compound & space group & case & theory & result \\
\hline
4H-SiC & P6_3mc, #186 & complex of substitutional O on the C site and substitutional Mg on the Si site, polytype: 4H, defect charge: +1, total spin: 1/2, C site: hexagonal, Si site: quasi-cubic, approx. defect point group: C1 & PBEsol on HSE06 geometries & spin population summed over all C atoms 0.88 electrons; spin population summed over all Mg atoms 0.04 electrons; spin population summed over all O atoms 0.00 electrons; spin population summed over all Si atoms 0.07 electrons \\
C & Fd-3m, #227 & Pd at a substitutional site, q = +1, S = 1/2, approximately C_3v symmetry & DD-PBE0 on HSE06 geometries & spin population summed over all C atoms 0.80 electrons; spin population summed over all Pd atoms 0.20 electrons \\